Within DFT-r2SCAN, Be2Cd2Se3Te (Pm) (remark: doubtful) is found to have a mean clamped-ion dielectric constant of 6.507 and a long-wavelength index of refraction (isotropic average) of 2.551.
Within DFT-r2SCAN, ScSb2S4Br (C2/m) is found to have a mean clamped-ion dielectric constant of 8.243 and a long-wavelength index of refraction (isotropic average) of 2.871.
Within DFT (LDA), BaY2O4 (barium yttrium oxide) (Fd-3m) is found to have a mean clamped-ion dielectric constant of 3.974, a long-wavelength index of refraction (isotropic average) of 1.994 and an optical birefringence (extraordinary minus ordinary) of 0.000.
Ba2Bi2O2Se3 (C2/m) was studied in r2SCAN+D3(BJ), where its mean clamped-ion dielectric constant equals 7.920 and its long-wavelength index of refraction (isotropic average) equals 2.814.
ordered Ga2Te1.5Se1.5 (P1) (at p = 4 GPa) was studied in DFT-PBEsol (remark: doubtful), where its mean clamped-ion dielectric constant equals 11.22 and its long-wavelength index of refraction (isotropic average) equals 3.350.
Mg2Cd2STe3 (Cm) (-3.6% biaxial strain in the (001) plane) was studied in r2SCAN+D3(BJ), where its mean clamped-ion dielectric constant equals 5.819 and its long-wavelength index of refraction (isotropic average) equals 2.412.
Cd5SSe4 (R3m) was studied in DFT-r2SCAN (remark: doubtful), where its mean clamped-ion dielectric constant equals 6.363 and its long-wavelength index of refraction (isotropic average) equals 2.522.
Mg2SnGeAs3P (P1) was studied in DFT-PBEsol (remark: doubtful), where its mean clamped-ion dielectric constant equals 11.43 and its long-wavelength index of refraction (isotropic average) equals 3.381.
Be3CdZn3Se7 (R3m) was studied in DFT-PBEsol (remark: doubtful), where its mean clamped-ion dielectric constant equals 6.914, its isotropic average of the lattice thermal conductivity tensor at room temperature equals 8.039 W/(m K), its κL perpendicular to c at room temperature equals 9.756 W/(m K), its κL along the c axis at room temperature equals 4.606 W/(m K), its mean phonon thermal conductivity κph at room temperature, excluding phonon-isotope scattering equals 8.535 W/(m K) and its long-wavelength index of refraction (isotropic average) equals 2.630.
RbAgO2 (Cmcm) was studied in r2SCAN+D4, where its mean clamped-ion dielectric constant equals 3.856 and its long-wavelength index of refraction (isotropic average) equals 1.964.
Within DFT-PBEsol, RbCuTe (P-6m2) (remark: doubtful) is found to have a mean clamped-ion dielectric constant of 8.276, an isotropic average of the lattice thermal conductivity tensor at room temperature of 2.539 W/(m K), a κL perpendicular to c at room temperature of 3.153 W/(m K), a κL along the c axis at room temperature of 1.309 W/(m K), a mean phonon thermal conductivity κph at room temperature, excluding phonon-isotope scattering of 2.571 W/(m K) and a long-wavelength index of refraction (isotropic average) of 2.877.
Within r2SCAN+D3(BJ)-ATM, monoclinic aluminum niobate (biaxial ε∥ = -1%, (001) plane) is found to have a mean clamped-ion dielectric constant of 3.890 and a long-wavelength index of refraction (isotropic average) of 1.972.
Within SOGGA, AgAlSeTe (I212121) (remark: doubtful) is found to have a mean clamped-ion dielectric constant of 8.214 and a long-wavelength index of refraction (isotropic average) of 2.866.
Within DFT-PBEsol, KTlSe2 (I4/mcm) (remark: doubtful) is found to have a mean clamped-ion dielectric constant of 7.885 and a long-wavelength index of refraction (isotropic average) of 2.808.
Cd4MgS4Se (R3m) (biaxial ε∥ = +0.8%, (11-20) plane) was studied in DFT-r2SCAN (remark: doubtful), where its mean clamped-ion dielectric constant equals 5.296 and its long-wavelength index of refraction (isotropic average) equals 2.301.
Within DFT-PBEsol, Mg2HgZnSe4 (Pmm2) (remark: doubtful) is found to have a mean clamped-ion dielectric constant of 7.051 and a long-wavelength index of refraction (isotropic average) of 2.655.
Within DFT-r2SCAN, CaZrSiGeO7 (P1) is found to have a mean clamped-ion dielectric constant of 3.287 and a long-wavelength index of refraction (isotropic average) of 1.813.
AlGa3S2Se4 (Cm) was studied in DFT-PBEsol, where its mean clamped-ion dielectric constant equals 5.588 and its long-wavelength index of refraction (isotropic average) equals 2.364.
Within r2SCAN+D3(BJ), Rb4HFBr2 (P2/m) is found to have a mean clamped-ion dielectric constant of 2.432 and a long-wavelength index of refraction (isotropic average) of 1.560.
RbGeSbI6 (P312) was studied in DFT-r2SCAN, where its mean clamped-ion dielectric constant equals 4.675 and its long-wavelength index of refraction (isotropic average) equals 2.162.
Within DFT-PBEsol, Cs6Au4BrCl (I4/mmm) is found to have a mean clamped-ion dielectric constant of 4.738, a long-wavelength index of refraction (isotropic average) of 2.177 and an optical birefringence (extraordinary minus ordinary) of -0.104.
BaSrV2O7 (C2) was studied in DFT-r2SCAN, where its mean clamped-ion dielectric constant equals 3.283 and its long-wavelength index of refraction (isotropic average) equals 1.812.
CsNa2F3 (Immm) was studied in DFT-r2SCAN, where its mean clamped-ion dielectric constant equals 2.062 and its long-wavelength index of refraction (isotropic average) equals 1.436.
CsRbGeBr4 (I4mm) (biaxial ε∥ = -2%, (110) plane) was studied in r2SCAN+D3(BJ)-ATM (remark: doubtful), where its mean clamped-ion dielectric constant equals 4.848 and its long-wavelength index of refraction (isotropic average) equals 2.202.
Within DFT-PBEsol, Cs2Ba2AsSb (P4mm) (at 2 GPa) (remark: doubtful) is found to have a mean clamped-ion dielectric constant of 7.688 and a long-wavelength index of refraction (isotropic average) of 2.773.
Cd2MgZnS2Se2 (Pm) was studied in DFT-PBEsol (remark: doubtful), where its mean clamped-ion dielectric constant equals 6.155 and its long-wavelength index of refraction (isotropic average) equals 2.481.
Within DFT-PBEsol, Cd3Be2SSe4 (R3m) (remark: doubtful) is found to have a mean clamped-ion dielectric constant of 6.977 and a long-wavelength index of refraction (isotropic average) of 2.642.
Rh4Bi4Se3S (R3) was studied in DFT-PBEsol (remark: doubtful), where its mean clamped-ion dielectric constant equals 32.15 and its long-wavelength index of refraction (isotropic average) equals 5.670.
Within DFT-PBEsol, Ag2CdO4 (I41/a) (remark: doubtful) is found to have a mean clamped-ion dielectric constant of 9.803, an isotropic average of the lattice thermal conductivity tensor at room temperature of 5.944 W/(m K), a κL perpendicular to c at room temperature of 6.055 W/(m K), a κL along the c axis at room temperature of 5.723 W/(m K), a mean phonon thermal conductivity κph at room temperature, excluding phonon-isotope scattering of 5.992 W/(m K) and a long-wavelength index of refraction (isotropic average) of 3.131.
Within DFT (LDA), CsIF6 (cesium hexafluoroiodate(V)) (R-3) is found to have a mean clamped-ion dielectric constant of 2.419, a long-wavelength index of refraction (isotropic average) of 1.555, an optical birefringence (extraordinary minus ordinary) of 0.022 and a min. optical phonon freq. at Γ (imag. as negative) of 79.33 cm-1.
wurtz-stannite copper zinc silicon sulfide (+2.25% strain applied along the [001] axis) was studied in DFT-PBEsol (remark: doubtful), where its mean clamped-ion dielectric constant equals 7.742 and its long-wavelength index of refraction (isotropic average) equals 2.783.
ordered Cd0.8Mg0.2Se (I-4m2) (constrained to the Cd4MgS5 lattice) was studied in DFT-PBEsol (remark: doubtful), where its mean clamped-ion dielectric constant equals 6.825 and its long-wavelength index of refraction (isotropic average) equals 2.612.